Calculated properties

PBEsol + harmonic transition-state theory on rescaled r2SCAN geometries and vibrations gives Cl migration by the interstitial mechanism in AuAl2 in Fm-3m (remark: not checked against measurements; the barrier differs much at the rougher settings that chose the path; most of the impurity would be trapped at vacancies, so a measured diffusivity would be lower; reaching this path from the most stable site may cost more) a log₁₀[D(100 °C)/(m² s⁻¹)] of -10.3, a log₁₀[D(400 °C)/(m² s⁻¹)] of -9.1, a log₁₀[D(800 °C)/(m² s⁻¹)] of -8.5, an Arrhenius activation energy Ea of diffusion at 400 °C of 0.20 eV and a common logarithm of the diffusion frequency factor D₀ in m²/s at 400 °C of -7.6.

PBEsol + harmonic transition-state theory on rescaled r2SCAN geometries and vibrations gives H migration by the interstitial mechanism in W in Im-3m (no tunneling) (remark: the same calculation in r2SCAN missed its lab check on activation energies) a log₁₀[D(100 °C)/(m² s⁻¹)] of -9.5, a log₁₀[D(400 °C)/(m² s⁻¹)] of -8.3, a log₁₀[D(800 °C)/(m² s⁻¹)] of -7.7, an Arrhenius activation energy Ea of diffusion at 400 °C of 0.21 eV and a common logarithm of the diffusion frequency factor D₀ in m²/s at 400 °C of -6.7.

RPBE + harmonic transition-state theory on rescaled r2SCAN geometries and vibrations predicts that an extra O atom in amorphous W2C (mean over cells, no tunneling) (remark: not checked against measurements; an unconverged hop may be higher; for H in metallic glasses such barriers are mostly above the measured ones; a learned potential made the glass; may be off by several orders of magnitude) has a common logarithm of the diffusion coefficient D (m² s⁻¹) at 25 °C of -44.9, a common logarithm of the diffusion coefficient D (m² s⁻¹) at 100 °C of -37.2 and a common logarithm of the diffusion coefficient D (m² s⁻¹) at 400 °C of -23.6.

r2SCAN + harmonic transition-state theory gives one oxygen atom introduced into the amorphous Ta50N32O18 structure (averaged over cells, tunneling neglected) (remark: not checked against measurements; the chain of hops may not join up in DFT; exchange with the host's own atoms wasn't searched, and may be easier; for H in metallic glasses such barriers are mostly above the measured ones; a learned potential made the glass; may be off by several orders of magnitude) a common logarithm of the diffusion coefficient D (m² s⁻¹) at 25 °C of -47.7, a common logarithm of the diffusion coefficient D (m² s⁻¹) at 100 °C of -39.4 and a common logarithm of the diffusion coefficient D (m² s⁻¹) at 400 °C of -24.8.

RPBE + harmonic transition-state theory on rescaled r2SCAN geometries and vibrations gives C diffusing interstitially in cubic Pd in Fm-3m (remark: the same calculation in r2SCAN missed its lab check on diffusivities; run without spin, though r2SCAN would give the crystal moments) a log₁₀[D(100 °C)/(m² s⁻¹)] of -22.0, a log₁₀[D(400 °C)/(m² s⁻¹)] of -14.9, a log₁₀[D(800 °C)/(m² s⁻¹)] of -11.7, an Arrhenius activation energy Ea of diffusion at 400 °C of 1.16 eV and a common logarithm of the diffusion frequency factor D₀ in m²/s at 400 °C of -6.2.

RPBE + harmonic transition-state theory on rescaled r2SCAN geometries and vibrations gives H diffusing interstitially in hexagonal Os in P63/mmc (parallel to [001] (direction of maximum diffusivity), quantum tunneling not included) (remark: the same calculation in r2SCAN missed its lab check on activation energies) a log₁₀[D(100 °C)/(m² s⁻¹)] of -13.0, a log₁₀[D(400 °C)/(m² s⁻¹)] of -10.0, a log₁₀[D(800 °C)/(m² s⁻¹)] of -8.6, an Arrhenius activation energy Ea of diffusion at 400 °C of 0.49 eV and a common logarithm of the diffusion frequency factor D₀ in m²/s at 400 °C of -6.3.

r2SCAN + harmonic transition-state theory predicts that one hydrogen atom introduced into the amorphous WSi2 structure (averaged over cells, tunneling neglected) (remark: not checked against measurements; a cell of the glass isn't fully settled; the chain of hops may not join up in DFT; for H in metallic glasses such barriers are mostly above the measured ones; a learned potential made the glass; may be off by several orders of magnitude) has a common logarithm of the diffusion coefficient D (m² s⁻¹) at 25 °C of -24.4, a common logarithm of the diffusion coefficient D (m² s⁻¹) at 100 °C of -20.8 and a common logarithm of the diffusion coefficient D (m² s⁻¹) at 400 °C of -14.4.

RPBE + harmonic transition-state theory on rescaled r2SCAN geometries and vibrations predicts that B diffusing interstitially in orthorhombic titanium silicide (TiSi2) in Fddd (a shortest and c longest, fastest direction ∥ [010]) (remark: not checked against measurements) has a log₁₀[D(100 °C)/(m² s⁻¹)] of -27.4, a log₁₀[D(400 °C)/(m² s⁻¹)] of -17.8, a log₁₀[D(800 °C)/(m² s⁻¹)] of -13.4, an Arrhenius activation energy Ea of diffusion at 400 °C of 1.60 eV and a common logarithm of the diffusion frequency factor D₀ in m²/s at 400 °C of -5.8.

r2SCAN + harmonic transition-state theory gives C diffusing interstitially in trigonal Ni2Al3 intermetallic in P-3m1 (slowest axis ∥ [001]) (remark: not checked against measurements) a log₁₀[D(100 °C)/(m² s⁻¹)] of -18.2, a log₁₀[D(400 °C)/(m² s⁻¹)] of -12.8, a log₁₀[D(800 °C)/(m² s⁻¹)] of -10.3, an Arrhenius activation energy Ea of diffusion at 400 °C of 0.90 eV and a common logarithm of the diffusion frequency factor D₀ in m²/s at 400 °C of -6.0.

r2SCAN+rVV10 + harmonic transition-state theory on rescaled r2SCAN geometries and vibrations predicts that H diffusing interstitially in cubic nickel silicide (Ni3Si) in Pm-3m (without tunneling correction) (remark: not checked against measurements) has a log₁₀[D(100 °C)/(m² s⁻¹)] of -24.1, a log₁₀[D(400 °C)/(m² s⁻¹)] of -15.7, a log₁₀[D(800 °C)/(m² s⁻¹)] of -11.7, an Arrhenius activation energy Ea of diffusion at 400 °C of 1.41 eV and a common logarithm of the diffusion frequency factor D₀ in m²/s at 400 °C of -5.1.

r2SCAN + harmonic transition-state theory gives F migration by the interstitial mechanism in TiAlN2 in I41/amd (at rest F takes a site of N and pushes that atom out, in the fastest direction, along [001]) (remark: not checked against measurements; most of the impurity would be trapped at vacancies, so a measured diffusivity would be lower; reaching this path from the most stable site may cost more) a log₁₀[D(100 °C)/(m² s⁻¹)] of -19.4, a log₁₀[D(400 °C)/(m² s⁻¹)] of -13.8, a log₁₀[D(800 °C)/(m² s⁻¹)] of -11.2, an Arrhenius activation energy Ea of diffusion at 400 °C of 0.93 eV and a common logarithm of the diffusion frequency factor D₀ in m²/s at 400 °C of -6.9.

RPBE + harmonic transition-state theory on rescaled r2SCAN geometries and vibrations gives N diffusing interstitially in tetragonal CuAl2 intermetallic in I4/mcm (direction of minimum diffusivity, lying in the (001) plane) (remark: not checked against measurements) a log₁₀[D(100 °C)/(m² s⁻¹)] of -36.3, a log₁₀[D(400 °C)/(m² s⁻¹)] of -22.6, a log₁₀[D(800 °C)/(m² s⁻¹)] of -16.2, an Arrhenius activation energy Ea of diffusion at 400 °C of 2.29 eV and a common logarithm of the diffusion frequency factor D₀ in m²/s at 400 °C of -5.4.

r2SCAN+rVV10 + harmonic transition-state theory on rescaled r2SCAN geometries and vibrations predicts that C migration by the interstitial mechanism in CoAl in Pm-3m (remark: not checked against measurements; run without spin, though r2SCAN would give the crystal moments) has a log₁₀[D(100 °C)/(m² s⁻¹)] of -15.7, a log₁₀[D(400 °C)/(m² s⁻¹)] of -11.6, a log₁₀[D(800 °C)/(m² s⁻¹)] of -9.6, an Arrhenius activation energy Ea of diffusion at 400 °C of 0.68 eV and a common logarithm of the diffusion frequency factor D₀ in m²/s at 400 °C of -6.4.

r2SCAN + harmonic transition-state theory predicts that N migration by the interstitial mechanism in Hf in P63/mmc (in the fastest direction, nearly isotropic) (remark: this method missed its lab check on diffusivities) has a log₁₀[D(100 °C)/(m² s⁻¹)] of -43.9, a log₁₀[D(400 °C)/(m² s⁻¹)] of -27.0, a log₁₀[D(800 °C)/(m² s⁻¹)] of -19.2, an Arrhenius activation energy Ea of diffusion at 400 °C of 2.80 eV and a common logarithm of the diffusion frequency factor D₀ in m²/s at 400 °C of -6.0.

r2SCAN + harmonic transition-state theory predicts that Cl migration by the interstitial mechanism in TaN in P-62m (at rest Cl takes a site of N and pushes that atom out, in the fastest direction, nearly isotropic) (remark: not checked against measurements; the small cell strains the interstitial, raising its energy; the small cell strains the saddle, raising its energy; one saddle of the network is mostly a move of host atoms, with an assumed prefactor; a lower path may have been missed; most of the impurity would be trapped at vacancies, so a measured diffusivity would be lower) has a log₁₀[D(100 °C)/(m² s⁻¹)] of -63.0, a log₁₀[D(400 °C)/(m² s⁻¹)] of -37.7, a log₁₀[D(800 °C)/(m² s⁻¹)] of -25.9, an Arrhenius activation energy Ea of diffusion at 400 °C of 4.21 eV and a common logarithm of the diffusion frequency factor D₀ in m²/s at 400 °C of -6.1.

r2SCAN+rVV10 + harmonic transition-state theory on rescaled r2SCAN geometries and vibrations predicts that N diffusing interstitially in tetragonal TiAl intermetallic in P4/mmm (highest-D direction, (001) in-plane) (remark: not checked against measurements; run without spin, though r2SCAN would give the crystal moments; reaching this path from the most stable site may cost more) has a log₁₀[D(100 °C)/(m² s⁻¹)] of -35.7, a log₁₀[D(400 °C)/(m² s⁻¹)] of -22.6, a log₁₀[D(800 °C)/(m² s⁻¹)] of -16.5, an Arrhenius activation energy Ea of diffusion at 400 °C of 2.18 eV and a common logarithm of the diffusion frequency factor D₀ in m²/s at 400 °C of -6.2.

PBEsol + harmonic transition-state theory on rescaled r2SCAN geometries and vibrations predicts that O diffusing interstitially in cubic Al in Fm-3m (remark: the same calculation in r2SCAN missed its lab check on diffusivities) has a log₁₀[D(100 °C)/(m² s⁻¹)] of -20.5, a log₁₀[D(400 °C)/(m² s⁻¹)] of -14.0, a log₁₀[D(800 °C)/(m² s⁻¹)] of -11.0, an Arrhenius activation energy Ea of diffusion at 400 °C of 1.08 eV and a common logarithm of the diffusion frequency factor D₀ in m²/s at 400 °C of -5.9.

PBEsol + harmonic transition-state theory on rescaled r2SCAN geometries and vibrations predicts that I migration by the interstitial mechanism in Ir in Fm-3m (on the way I takes a site of Ir and pushes that atom out) (remark: not checked against measurements; the small cell strains the interstitial, raising its energy; the small cell strains the saddle, raising its energy; most of the impurity would be trapped at vacancies, so a measured diffusivity would be lower) has a log₁₀[D(100 °C)/(m² s⁻¹)] of -29.3, a log₁₀[D(400 °C)/(m² s⁻¹)] of -18.8, a log₁₀[D(800 °C)/(m² s⁻¹)] of -14.0, an Arrhenius activation energy Ea of diffusion at 400 °C of 1.74 eV and a common logarithm of the diffusion frequency factor D₀ in m²/s at 400 °C of -5.8.

r2SCAN + harmonic transition-state theory predicts that O diffusing interstitially in cubic Ni3Al intermetallic in Pm-3m (remark: not checked against measurements; run without spin, though r2SCAN would give the crystal moments) has a log₁₀[D(100 °C)/(m² s⁻¹)] of -18.2, a log₁₀[D(400 °C)/(m² s⁻¹)] of -13.0, a log₁₀[D(800 °C)/(m² s⁻¹)] of -10.5, an Arrhenius activation energy Ea of diffusion at 400 °C of 0.87 eV and a common logarithm of the diffusion frequency factor D₀ in m²/s at 400 °C of -6.4.

r2SCAN + harmonic transition-state theory gives H migration by the interstitial mechanism in Ti2N in P42/mnm (no tunneling, in the fastest direction, along [001]) (remark: not checked against measurements; rough, as the barrier is comparable to kT) a log₁₀[D(100 °C)/(m² s⁻¹)] of -6.9, a log₁₀[D(400 °C)/(m² s⁻¹)] of -6.6, a log₁₀[D(800 °C)/(m² s⁻¹)] of -6.4, an Arrhenius activation energy Ea of diffusion at 400 °C of 0.06 eV and a common logarithm of the diffusion frequency factor D₀ in m²/s at 400 °C of -6.2.

r2SCAN+rVV10 + harmonic transition-state theory on rescaled r2SCAN geometries and vibrations predicts that B diffusing interstitially in cubic Cu in Fm-3m (remark: the same calculation in r2SCAN missed its lab check on diffusivities; most of the impurity would be trapped at vacancies, so a measured diffusivity would be lower) has a log₁₀[D(100 °C)/(m² s⁻¹)] of -18.8, a log₁₀[D(400 °C)/(m² s⁻¹)] of -13.0, a log₁₀[D(800 °C)/(m² s⁻¹)] of -10.2, an Arrhenius activation energy Ea of diffusion at 400 °C of 0.98 eV and a common logarithm of the diffusion frequency factor D₀ in m²/s at 400 °C of -5.6.

r2SCAN+rVV10 + harmonic transition-state theory on rescaled r2SCAN geometries and vibrations gives Cl migration by the interstitial mechanism in TiAl3 in I4/mmm (in the slowest direction, along [001]) (remark: not checked against measurements; most of the impurity would be trapped at vacancies, so a measured diffusivity would be lower) a log₁₀[D(100 °C)/(m² s⁻¹)] of -13.3, a log₁₀[D(400 °C)/(m² s⁻¹)] of -10.0, a log₁₀[D(800 °C)/(m² s⁻¹)] of -8.5, an Arrhenius activation energy Ea of diffusion at 400 °C of 0.55 eV and a common logarithm of the diffusion frequency factor D₀ in m²/s at 400 °C of -5.9.

RPBE + harmonic transition-state theory gives C diffusing interstitially in cubic Ni in Fm-3m (ferromagnetically ordered) (remark: this method missed its lab check on diffusivities) a log₁₀[D(100 °C)/(m² s⁻¹)] of -27.2, a log₁₀[D(400 °C)/(m² s⁻¹)] of -17.5, a log₁₀[D(800 °C)/(m² s⁻¹)] of -13.0, an Arrhenius activation energy Ea of diffusion at 400 °C of 1.62 eV and a common logarithm of the diffusion frequency factor D₀ in m²/s at 400 °C of -5.4.

r2SCAN + harmonic transition-state theory gives H migration by the interstitial mechanism in Mo2C in Pbcn (no tunneling, in the fastest direction, along [001]) (remark: not checked against measurements) a log₁₀[D(100 °C)/(m² s⁻¹)] of -14.5, a log₁₀[D(400 °C)/(m² s⁻¹)] of -10.8, a log₁₀[D(800 °C)/(m² s⁻¹)] of -9.1, an Arrhenius activation energy Ea of diffusion at 400 °C of 0.60 eV and a common logarithm of the diffusion frequency factor D₀ in m²/s at 400 °C of -6.3.